Calculated properties

Within DFT (PBEsol), the (010) surface of GdSi in Pnma (5.8 Å film) is found to have a work function φ of 3.36 eV. Within r2SCAN+D3(BJ), the (100) surface plane of Ag2CuSnSe4 in I-4 (14.7 Å film) (remark: doubtful: it includes the strain energy of another functional's geometry) is found to have a γ_surf of 0.66 J m-2. Within hybrid DFT (HSE06), the (010) surface plane of RuNi5 in Pmmn (11.2 Å film) (remark: doubtful: it includes the strain energy of another functional's geometry) is found to have a γ_surf of 1.78 J m-2. Within r2SCAN+D3(BJ), the (010) surface plane of SrMg5In2 in Immm (4.3 Å film) (remark: doubtful) is found to have a DOS within ~0.2 eV of E_F of 0.707 states/eV per atom. The (110) surface plane of La6CN2 in P-1 (9.3 Å film) was studied in HISS (remark: doubtful: the cells may differ in a second way, such as a distortion that only some of them made, so their differences needn't come from the stated change), where its DOS within ~0.2 eV of E_F equals 0.750 states/eV per atom. A sulfur dopant on a fluorine site (2-fold site) in Zn2SiF8 in C2/m (1 in 24) was studied in DD-RSH-CAM, where its calculated ε(lowest unoccupied) − ε(highest occupied) equals 6.262 eV, its net μ_spin per cell equals 1 Bohr magnetons and its maximum spin magnetic moment on a single atom equals 0.578 Bohr magnetons. The (11-20) surface plane of InGa3N2Sb2 in R3m (3.8 Å film) was studied in hybrid DFT (HSE06), where its E_vac − E_CBM equals 3.40 eV. Within r2SCAN+rVV10, the (100) surface plane of CaCoNiSi2 in I-4m2 (7.7 Å film) (remark: doubtful: the cells may differ in a second way, such as a distortion that only some of them made, so their differences needn't come from the stated change) is found to have a γ_surf of 1.86 J m-2. Na substituting for Bi (site 2 of 2) in SrBi2O4 in C2/m (1 in 8) was studied in r2SCAN+rVV10, where its lattice constant a equals 19.13 Å, its b-axis length equals 4.336 Å, its cell length c equals 5.951 Å, its average nearest-neighbor distance at the 4-coordinate dopant site equals 2.310 Å and its ΔV_atom/V_atom equals -0.843 %. Within PET-OMAD-S (machine-learned potential), HfTa4CN3 in Cm is found to have a bulk modulus B of 281 GPa. Re2WNi12 in I4/m was studied in MACE-MPA-0 (machine-learned potential), where its stiffness matrix element C44 equals 149.4 GPa, its highest zone-center phonon frequency of the computed cell equals 261.7 cm-1, its ΔE_mix vs. I4/m ReNi4 and I4/m WNi4 equals -8.741 meV atom⁻¹, its Poisson's ratio (Voigt–Reuss–Hill average) equals 0.298, its longitudinal wave velocity of the polycrystalline aggregate equals 5.792 km/s and its shear sound speed (polycrystalline) equals 3.105 km/s. Within DFT (PBEsol), the (110) surface of Hg2STe in I-42d (4.4 Å film) is found to have a γ_surf of 0.15 J m-2. A molybdenum dopant on a copper site in CuO in P42/mmc (1 in 16) was studied in r2SCAN+rVV10 (remark: doubtful: it includes the strain energy of another functional's geometry), where its energy of substitution equals -2.05 eV. Within AM05, neutral antisite ruthenium on the tantalum sublattice in TaRu5 in C2/c (36-atom cell) is found to have a DOS within ~0.4 eV of E_F of 1.013 states/eV per atom. The (100) surface plane of RbLiBr2 in Immm (10.7 Å film) was studied in vdW-DF3-opt2 (remark: doubtful: it includes the strain energy of another functional's geometry), where its γ_surf equals 0.31 J m-2. The (110) surface of V3Cr5 in P4/mmm (8.1 Å film) was studied in hybrid DFT (HSE06), where its work function φ equals 4.84 eV. Mg4HgSeTe4 in Imm2 was studied in hybrid DFT (HSE06), where its formation energy from the elements equals -0.92 eV/atom. Within DFT (r2SCAN), Ti2IrSi2 in C2/m is found to have a formation energy from the elements of -0.88 eV/atom. Within DFT (r2SCAN), the (11-20) surface plane of CsCrSe2 in R-3m (5.8 Å film) is found to have a work function φ of 3.29 eV. Within DFT (r2SCAN), neutral antisite silver on the palladium sublattice (site 2 of 4) in Pd9AgZn2 in P4/mmm (48-atom cell) is found to have a DOS within ~0.4 eV of E_F of 0.795 states/eV per atom. In2AsPS4Se4 in C2 was studied in DFT (r2SCAN), where its electron effective mass m* equals 0.96 m_0. The (11-20) surface of La2CoAlO6 in R-3 (8.0 Å film) was studied in DFT (r2SCAN), where its calculated direct gap E_g,dir equals 1.095 eV. Within DFT (r2SCAN), PtAgCu2 in I4/mmm is found to have a lattice constant a of 4.033 Å and a cell length c of 6.797 Å. RbBrF in I4/mmm was studied in DFT (r2SCAN), where its stiffness matrix element C44 equals 4.07 GPa, its Poisson's ratio (Voigt–Reuss–Hill average) equals 0.328, its longitudinal wave velocity of the polycrystalline aggregate equals 3.000 km/s, its shear sound speed (polycrystalline) equals 1.518 km/s and its Θ_D (elastic) equals 169.5 K.